Calculated properties

CuNiTi2O6 (space group R3) / PET-OMat-S (machine-learned potential) / softest optical mode frequency at q = 0 (negative if unstable) -149.4 cm-1
ZrN (space group #194), -1.6% (0001) biaxial strain / r2SCAN / softest optical mode frequency at q = 0 (negative if unstable) 182.3 cm-1
δ′-NbN (space group #194) / r2SCAN / softest optical mode frequency at q = 0 (negative if unstable) 174.8 cm-1
Ga$_3$AsSb$_2$ (space group #119), -1.2% axial strain in the [001] direction / MACE-MPA-0+D3(BJ) (machine-learned potential) / softest optical mode frequency at q = 0 (negative if unstable) 53.75 cm-1
NaZnAs (space group #129), +2.25% (001) biaxial strain / r2SCAN / softest optical mode frequency at q = 0 (negative if unstable) 65.87 cm-1
TaWIr$_3$Cu (space group #160) / MACE-MPA-0 (machine-learned potential) / softest optical mode frequency at q = 0 (negative if unstable) -80.02 cm-1
TiMoPt$_4$ (space group #216) / EAM (force field) / softest optical mode frequency at q = 0 (negative if unstable) 31.88 cm-1
GaAlBi$_2$ (space group #156) / PBE / softest optical mode frequency at q = 0 (negative if unstable) 28.23 cm-1
CaSrZr$_2$O$_6$ (space group #123) / SevenNet-l3i5 (machine-learned potential) / softest optical mode frequency at q = 0 (negative if unstable) -191.9 cm-1
Li$_2$Nb$_2$O$_3$Se$_3$ (space group #146) / SevenNet-l3i5 (machine-learned potential) / softest optical mode frequency at q = 0 (negative if unstable) -120.8 cm-1
Zr$_2$CrCN$_2$ (space group #164) / PET-OMat-S (machine-learned potential) / softest optical mode frequency at q = 0 (negative if unstable) 149.6 cm-1
PbTiO$_3$ (space group #194) / PET-OMat-S (machine-learned potential) / softest optical mode frequency at q = 0 (negative if unstable) -105.3 cm-1
NaSrIn3P4 (space group P-43m) / PET-OMAD-S+D3(BJ) (machine-learned potential) / softest optical mode frequency at q = 0 (negative if unstable) 61.97 cm-1
Fe$_5$Co$_2$Pt$_2$Ni (space group #123) / SevenNet-l3i5 (machine-learned potential) (remark: doubtful: it relaxed to a cell whose proportions differ from the given one's by over 8%) / softest optical mode frequency at q = 0 (negative if unstable) 35.70 cm-1
Pb2TiSnO6 (space group P4/mmm) / PBE / softest optical mode frequency at q = 0 (negative if unstable) -204.6 cm-1
LaIn$_3$ (space group #221) / r2SCAN / softest optical mode frequency at q = 0 (negative if unstable) 68.77 cm-1
Mg$_3$PCl$_3$ (space group #221) / PBEsol / softest optical mode frequency at q = 0 (negative if unstable) 87.49 cm-1 / one-third of the trace of the high-frequency dielectric tensor 4.587 / orientationally averaged refractive index in the long-wavelength limit 2.142 / optical birefringence (extraordinary minus ordinary) 0.000
InGaSe$_2$ (space group #160) / PBEsol+D3(BJ) / softest optical mode frequency at q = 0 (negative if unstable) 45.36 cm-1
MoS$_2$, two-dimensional crystal, biaxial strain ε$_∥$ = +3% / PET-MAD-S 1.6 (machine-learned potential) / softest optical mode frequency at q = 0 (negative if unstable) 252.1 cm-1
Hg$_3$S$_2$Se (space group #119) / PBEsol / softest optical mode frequency at q = 0 (negative if unstable) 19.99 cm-1
Sr2SnTiO6 (space group I4/m) / PBE / softest optical mode frequency at q = 0 (negative if unstable) -46.93 cm-1 / one-third of the trace of the high-frequency dielectric tensor 4.999 / orientationally averaged refractive index in the long-wavelength limit 2.236 / optical birefringence (extraordinary minus ordinary) 0.018
TaVS5 (space group P2/m) / PBEsol / softest optical mode frequency at q = 0 (negative if unstable) -106.1 cm-1
K$_2$CdSe$_2$O$_6$ (space group #166), -1% (0001) biaxial strain / PBE / softest optical mode frequency at q = 0 (negative if unstable) -50.68 cm-1 / one-third of the trace of the high-frequency dielectric tensor 3.158 / orientationally averaged refractive index in the long-wavelength limit 1.777 / optical birefringence (extraordinary minus ordinary) -0.211
GaAlNP (space group #156), -0.8% (0001) biaxial strain / SevenNet-l3i5 (machine-learned potential) / softest optical mode frequency at q = 0 (negative if unstable) 53.01 cm-1
SrAl$_2$PbO$_6$ (space group #123) / MACE-MPA-0 (machine-learned potential) / softest optical mode frequency at q = 0 (negative if unstable) -69.88 cm-1
Mg4GeBr4 (space group P-43m) / PET-OMat-S (machine-learned potential) / softest optical mode frequency at q = 0 (negative if unstable) -73.09 cm-1
TiAl (space group #187) / PET-OMat-S (machine-learned potential) / softest optical mode frequency at q = 0 (negative if unstable) 202.0 cm-1
Bi$_3$N$_5$ (space group #44) / PET-OMat-S (machine-learned potential) / softest optical mode frequency at q = 0 (negative if unstable) 66.56 cm-1
ScIn$_2$AlO$_6$ (space group #146) / SevenNet-l3i5+D3(BJ) (machine-learned potential) / softest optical mode frequency at q = 0 (negative if unstable) 142.4 cm-1
cubic K$_3$Sb, same cell size and shape as K$_3$Bi / LDA / softest optical mode frequency at q = 0 (negative if unstable) 57.39 cm-1
GaAlN$_2$ (space group #160) / PW91 / softest optical mode frequency at q = 0 (negative if unstable) 176.8 cm-1
CrTa (space group Cmmm) / PBEsol / softest optical mode frequency at q = 0 (negative if unstable) 213.9 cm-1